Calculated properties

DFT (r2SCAN) run on CuMnZrS4 (space group Imma) (remark: metallic, and in good metals electrons carry most of the heat) finished: K/G = 2.84, longitudinal wave velocity = 5.37 km s⁻¹, S-wave velocity VS = 2.63 km s⁻¹, average sound velocity = 2.96 km s⁻¹, Debye temperature = 329 K, minimum lattice contribution to the thermal conductivity = 0.83 W/(m·K)
r2SCAN+rVV10 run on WO₂F₂ (space group Cmcm, orthorhombic) finished: K/G = 1.34, longitudinal wave velocity = 4.02 km s⁻¹, S-wave velocity VS = 2.46 km s⁻¹, average sound velocity = 2.71 km s⁻¹, Debye temperature = 349 K, minimum lattice contribution to the thermal conductivity = 0.93 W/(m·K)
DFT (r2SCAN) run on Ti₃Sm₂Na₂O₁₀ (space group I4/mmm, tetragonal) finished: K/G = 2.07, longitudinal wave velocity = 6.55 km s⁻¹, S-wave velocity VS = 3.55 km s⁻¹, average sound velocity = 3.96 km s⁻¹, Debye temperature = 514 K, minimum lattice contribution to the thermal conductivity = 1.4 W/(m·K)
DFT (r2SCAN) run on Rh₄Hf₃Si₄ (space group Immm, orthorhombic) (remark: metallic, and in good metals electrons carry most of the heat) finished: K/G = 2.11, longitudinal wave velocity = 5.68 km s⁻¹, S-wave velocity VS = 3.06 km s⁻¹, average sound velocity = 3.42 km s⁻¹, Debye temperature = 409 K, minimum lattice contribution to the thermal conductivity = 1.1 W/(m·K)
r2SCAN+rVV10 run on ordered Hf₀.₅Ti₀.₅S₂ (space group C2/m, monoclinic) finished: K/G = 1.41, longitudinal wave velocity = 4.08 km s⁻¹, S-wave velocity VS = 2.46 km s⁻¹, average sound velocity = 2.72 km s⁻¹, Debye temperature = 294 K, minimum lattice contribution to the thermal conductivity = 0.66 W/(m·K)
DFT (r2SCAN) run on Sr2Ir2CuSi3 (space group Amm2) (remark: metallic, and in good metals electrons carry most of the heat) finished: K/G = 1.64, longitudinal wave velocity = 5.10 km s⁻¹, S-wave velocity VS = 2.95 km s⁻¹, average sound velocity = 3.28 km s⁻¹, Debye temperature = 366 K, minimum lattice contribution to the thermal conductivity = 0.86 W/(m·K)
DFT (r2SCAN) run on AlPtLaO₆ (space group P312, trigonal) finished: K/G = 2.81, longitudinal wave velocity = 5.79 km s⁻¹, S-wave velocity VS = 2.84 km s⁻¹, average sound velocity = 3.19 km s⁻¹, Debye temperature = 405 K, minimum lattice contribution to the thermal conductivity = 1.2 W/(m·K)
DFT (r2SCAN) run on Au₄SrSi₂ (space group Cmmm, orthorhombic) (remark: metallic, and in good metals electrons carry most of the heat) finished: K/G = 3.09, longitudinal wave velocity = 3.47 km s⁻¹, S-wave velocity VS = 1.65 km s⁻¹, average sound velocity = 1.86 km s⁻¹, Debye temperature = 206 K, minimum lattice contribution to the thermal conductivity = 0.52 W/(m·K)
DFT (r2SCAN) run on AlCuCsF₆ (space group Pnma, orthorhombic) finished: K/G = 3.43, longitudinal wave velocity = 4.03 km s⁻¹, S-wave velocity VS = 1.85 km s⁻¹, average sound velocity = 2.08 km s⁻¹, Debye temperature = 257 K, minimum lattice contribution to the thermal conductivity = 0.74 W/(m·K)
DFT (r2SCAN) run on CuGeON (space group Pmc2₁, orthorhombic) finished: K/G = 1.65, longitudinal wave velocity = 5.22 km s⁻¹, S-wave velocity VS = 3.02 km s⁻¹, average sound velocity = 3.36 km s⁻¹, Debye temperature = 423 K, minimum lattice contribution to the thermal conductivity = 1.1 W/(m·K)
DFT (r2SCAN) run on Sr2ScInS5 (space group Cmc21) finished: K/G = 1.68, longitudinal wave velocity = 4.62 km s⁻¹, S-wave velocity VS = 2.66 km s⁻¹, average sound velocity = 2.96 km s⁻¹, Debye temperature = 306 K, minimum lattice contribution to the thermal conductivity = 0.67 W/(m·K)
DFT (r2SCAN) run on RhRuF6 (space group R-3) finished: K/G = 1.69, longitudinal wave velocity = 4.43 km s⁻¹, S-wave velocity VS = 2.55 km s⁻¹, average sound velocity = 2.83 km s⁻¹, Debye temperature = 368 K, minimum lattice contribution to the thermal conductivity = 1.0 W/(m·K)
DFT (r2SCAN) run on CeCo2Si2 (space group I4/mmm) (remark: metallic, and in good metals electrons carry most of the heat) finished: K/G = 1.70, longitudinal wave velocity = 5.80 km s⁻¹, S-wave velocity VS = 3.33 km s⁻¹, average sound velocity = 3.70 km s⁻¹, Debye temperature = 444 K, minimum lattice contribution to the thermal conductivity = 1.1 W/(m·K)
DFT (r2SCAN) run on MgZr3N (space group Cmcm) (remark: metallic, and in good metals electrons carry most of the heat) finished: K/G = 1.60, longitudinal wave velocity = 5.90 km s⁻¹, S-wave velocity VS = 3.45 km s⁻¹, average sound velocity = 3.82 km s⁻¹, Debye temperature = 429 K, minimum lattice contribution to the thermal conductivity = 1.0 W/(m·K)
DFT (r2SCAN) run on CaSiP₂O₈ (space group C2/m, monoclinic) finished: K/G = 1.35, longitudinal wave velocity = 7.88 km s⁻¹, S-wave velocity VS = 4.81 km s⁻¹, average sound velocity = 5.31 km s⁻¹, Debye temperature = 712 K, minimum lattice contribution to the thermal conductivity = 2.0 W/(m·K)
r2SCAN+U run on VAlCa₂O₅ (space group Cm, monoclinic) finished: K/G = 1.91, longitudinal wave velocity = 8.16 km s⁻¹, S-wave velocity VS = 4.53 km s⁻¹, average sound velocity = 5.05 km s⁻¹, Debye temperature = 657 K, minimum lattice contribution to the thermal conductivity = 1.8 W/(m·K)
r2SCAN+rVV10 run on HgBaS₂ (space group Pmc2₁, orthorhombic) finished: K/G = 2.17, longitudinal wave velocity = 3.38 km s⁻¹, S-wave velocity VS = 1.80 km s⁻¹, average sound velocity = 2.02 km s⁻¹, Debye temperature = 198 K, minimum lattice contribution to the thermal conductivity = 0.42 W/(m·K)
DFT (r2SCAN) run on CuSiO₃·H₂O dioptase finished: K/G = 2.28, longitudinal wave velocity = 6.91 km s⁻¹, S-wave velocity VS = 3.64 km s⁻¹, average sound velocity = 4.07 km s⁻¹, Debye temperature = 564 K, minimum lattice contribution to the thermal conductivity = 1.7 W/(m·K)
DFT (r2SCAN) run on La₂Te₄O₁₁ (space group C2/c, monoclinic) finished: K/G = 1.57, longitudinal wave velocity = 3.93 km s⁻¹, S-wave velocity VS = 2.31 km s⁻¹, average sound velocity = 2.56 km s⁻¹, Debye temperature = 302 K, minimum lattice contribution to the thermal conductivity = 0.75 W/(m·K)
r2SCAN+rVV10 run on Ba2ZnHfTe5 (space group Cmc21) finished: K/G = 1.85, longitudinal wave velocity = 3.08 km s⁻¹, S-wave velocity VS = 1.73 km s⁻¹, average sound velocity = 1.92 km s⁻¹, Debye temperature = 177 K, minimum lattice contribution to the thermal conductivity = 0.35 W/(m·K)
DFT (r2SCAN) run on SnAuF (space group C2, monoclinic) (remark: metallic, and in good metals electrons carry most of the heat) finished: K/G = 3.08, longitudinal wave velocity = 2.97 km s⁻¹, S-wave velocity VS = 1.41 km s⁻¹, average sound velocity = 1.59 km s⁻¹, Debye temperature = 176 K, minimum lattice contribution to the thermal conductivity = 0.44 W/(m·K)
r2SCAN+U run on farringtonite-type Co₃P₂O₈ finished: K/G = 2.51, longitudinal wave velocity = 5.93 km s⁻¹, S-wave velocity VS = 3.03 km s⁻¹, average sound velocity = 3.39 km s⁻¹, Debye temperature = 437 K, minimum lattice contribution to the thermal conductivity = 1.3 W/(m·K)
DFT (r2SCAN) run on Mo₂YB₆ (space group Immm, orthorhombic) (remark: metallic, and in good metals electrons carry most of the heat) finished: K/G = 1.43, longitudinal wave velocity = 8.73 km s⁻¹, S-wave velocity VS = 5.26 km s⁻¹, average sound velocity = 5.81 km s⁻¹, Debye temperature = 795 K, minimum lattice contribution to the thermal conductivity = 2.3 W/(m·K)
r2SCAN+rVV10 run on Hg3Te2S (space group Cmc21) finished: K/G = 3.70, longitudinal wave velocity = 2.87 km s⁻¹, S-wave velocity VS = 1.28 km s⁻¹, average sound velocity = 1.44 km s⁻¹, Debye temperature = 136 K, minimum lattice contribution to the thermal conductivity = 0.30 W/(m·K)
DFT (r2SCAN) run on hexagonal PuH3 (space group P63/mmc) finished: K/G = 1.36, longitudinal wave velocity = 3.87 km s⁻¹, S-wave velocity VS = 2.35 km s⁻¹, average sound velocity = 2.60 km s⁻¹, Debye temperature = 357 K, minimum lattice contribution to the thermal conductivity = 1.0 W/(m·K)
DFT (r2SCAN) run on RhIr2Cu (space group C2/m) (remark: metallic, and in good metals electrons carry most of the heat) finished: K/G = 1.98, longitudinal wave velocity = 5.40 km s⁻¹, S-wave velocity VS = 2.97 km s⁻¹, average sound velocity = 3.31 km s⁻¹, Debye temperature = 413 K, minimum lattice contribution to the thermal conductivity = 1.1 W/(m·K)
DFT (r2SCAN) run on Sc₈CP₃S₄ (space group R3̄m, rhombohedral) (remark: metallic, and in good metals electrons carry most of the heat) finished: K/G = 1.40, longitudinal wave velocity = 7.76 km s⁻¹, S-wave velocity VS = 4.70 km s⁻¹, average sound velocity = 5.19 km s⁻¹, Debye temperature = 594 K, minimum lattice contribution to the thermal conductivity = 1.4 W/(m·K)
r2SCAN+rVV10 run on NbTaCTe₂ (space group P3m1, trigonal) (remark: metallic, and in good metals electrons carry most of the heat) finished: K/G = 1.34, longitudinal wave velocity = 3.72 km s⁻¹, S-wave velocity VS = 2.28 km s⁻¹, average sound velocity = 2.51 km s⁻¹, Debye temperature = 277 K, minimum lattice contribution to the thermal conductivity = 0.63 W/(m·K)
DFT (r2SCAN) run on ordered Hf₀.₅Ti₁.₅Zn (space group P4mm, tetragonal) (remark: metallic, and in good metals electrons carry most of the heat) finished: K/G = 1.95, longitudinal wave velocity = 5.23 km s⁻¹, S-wave velocity VS = 2.88 km s⁻¹, average sound velocity = 3.21 km s⁻¹, Debye temperature = 372 K, minimum lattice contribution to the thermal conductivity = 0.93 W/(m·K)
DFT (r2SCAN) run on PtPdLa₂O₆ (space group C2/m, monoclinic) finished: K/G = 3.96, longitudinal wave velocity = 5.01 km s⁻¹, S-wave velocity VS = 2.18 km s⁻¹, average sound velocity = 2.46 km s⁻¹, Debye temperature = 307 K, minimum lattice contribution to the thermal conductivity = 0.92 W/(m·K)
r2SCAN+rVV10 run on GaSr₃O (space group Pm3̄m, cubic) (remark: metallic, and in good metals electrons carry most of the heat) finished: K/G = 1.48, longitudinal wave velocity = 4.44 km s⁻¹, S-wave velocity VS = 2.65 km s⁻¹, average sound velocity = 2.93 km s⁻¹, Debye temperature = 292 K, minimum lattice contribution to the thermal conductivity = 0.61 W/(m·K)
DFT (r2SCAN) run on AlNi₄ (space group I4/m, tetragonal) (remark: metallic, and in good metals electrons carry most of the heat) finished: K/G = 2.33, longitudinal wave velocity = 6.30 km s⁻¹, S-wave velocity VS = 3.29 km s⁻¹, average sound velocity = 3.68 km s⁻¹, Debye temperature = 494 K, minimum lattice contribution to the thermal conductivity = 1.5 W/(m·K)